Computed values

## neodymium ruthenium silicide (NdRuSi) (P4/nmm)
DFT (r2SCAN) results
C_abs/V of a small sphere in water (400–700 nm): 16 μm²/μm³
C_abs/V of a small sphere in water (700–1350 nm): 7.4 μm²/μm³

## Ni₂SeS (Cmm2)
DFT (r2SCAN) results
net spin moment: 0.00 μ_B/atom

## C8H15N5O8 (P-1)
r2SCAN+rVV10 results
number of 2p electrons per nitrogen atom in filled states: 4.0
DOS-weighted average of E − E_VBM over occupied N 2p states: -5.69 eV

## Fe15O16 (P1)
r2SCAN+U results
shear modulus: 53.8 GPa
elastic modulus (E): 144 GPa
ν: 0.34
calculated density: 5.50 g/cc
bulk modulus: 151 GPa
Ranganathan–Ostoja-Starzewski anisotropy index: 0.16

## Ti3IrSe6 (R-3)
DFT (r2SCAN) results
bare intraband plasma frequency ħω_p: 2.42 eV
lowest of the three principal unscreened plasma energies: 2.10 eV
lowest plasmon excitation energy: 20.55 eV
solar absorptance of an opaque sample: 55 %
visible light transmission (VLT) through a 10 nm film: 41 %
width of the photon-energy range with hyperbolic dispersion: 0.00 eV

## lanthanum nickel gallium germanide (LaNi₂GaGe) (P4/nmm)
DFT (r2SCAN) results
shear modulus: 35.6 GPa
elastic modulus (E): 96.8 GPa
ν: 0.36
calculated density: 7.71 g/cc
bulk modulus: 116 GPa
Ranganathan–Ostoja-Starzewski anisotropy index: 1.1

## La₂Ag₄Ga₃Al intermetallic (P4̄m2)
DFT (r2SCAN) results
number of 4s electrons per gallium atom in filled states: 1.3
normalized first moment of the occupied Ga 4s projected density of states about EF: -6.36 eV
number of 4p electrons per gallium atom in filled states: 2.4
normalized first moment of the occupied Ga 4p projected density of states about EF: -2.28 eV
number of 3p electrons per aluminum atom in filled states: 2.2
normalized first moment of the occupied Al 3p projected density of states about EF: -2.66 eV

## Sc₄SiAsSe₂ (P2/m)
DFT (r2SCAN) results
main component Vzz of the EFG tensor at Si: 0.26 ×10²¹ V/m²
η of the EFG at Si: 0.77
main component Vzz of the EFG tensor at As: 0.25 ×10²¹ V/m²
η of the EFG at As: 0.64
absolute value of eQV_zz/h at the arsenic nucleus: 1.90 MHz
highest nuclear quadrupole resonance frequency of arsenic: 1.01 MHz

## Y₂Au₂Sn intermetallic (P4₂/mnm)
DFT (r2SCAN) results
number of 5p electrons per tin atom in filled states: 3.0
normalized first moment of the occupied Sn 5p projected density of states about EF: -2.68 eV

## BiFe(BO₃)₂ (R3̄)
r2SCAN+U results
formation energy: -2.13 eV atom⁻¹

## MgZr₆In intermetallic (Pm3̄)
DFT (r2SCAN) results
bare plasma frequency ωpl: 2.68 eV
square root of the mean-square Fermi velocity: 3.96 ×10⁵ m/s
ρλ: 29.2 ×10⁻¹⁶ Ω m²

## CaRhPdP2 (I-4m2)
DFT (r2SCAN) results
Ca 3d partial density of states at the Fermi level per eV per Ca atom: 0.26
Rh 4d partial density of states at the Fermi level per eV per Rh atom: 0.87
Pd 4d partial density of states at the Fermi level per eV per Pd atom: 0.41
P 3p partial density of states at the Fermi level per eV per P atom: 0.30